Computed values

ωB97M-V/C-PCM//B3LYP-D4 run on the aqueous cleavage of the Ge-Si bond of GeH2(OH)-SiH3 (a cluster model of SiGe) by water (helped by NH3), 3 further explicit waters, etchant at 1 mol/L, direct path with no adduct (remark: this method missed its lab check) finished: Gibbs free energy of the reactant complex relative to the separated reactants at 25 °C = 25.9 kJ/mol, Gibbs free energy of the first transition state (Ge–O formation, Ge–Si cleavage and H transfer) relative to the separated reactants at 25 °C = 127.2 kJ/mol, free energy at 25 °C of the bond-cleaved intermediate with a new group on the centre, relative to the isolated reactants = 113.6 kJ/mol, ΔG‡(TS2, H transfer) measured from the separated reactants at 25 °C = 126.4 kJ/mol, product-complex free energy at 25 °C, referenced to the free reactants = 0.6 kJ/mol
r2SCAN run on amorphous In-Ga-Zn oxide (In:Ga:Zn = 3:1:2), O atom (bonded to 3 Ga; 2.86 Å from the defect) at interstitial H (charge -1; as a hydroxyl; nearest metals Ga at 2.3 Å, Zn at 2.6 Å, In at 2.7 Å, Ga at 2.8 Å and In at 2.8 Å) (remark: such values missed their lab check; a learned potential made the glass; it may ionize in a larger cell; metals trap two of the electrons, and in HSE06 such forms are almost never as stable as charge +1) finished: ¹⁷O QCC (C_Q) = 6.50 MHz, η_Q = 0.06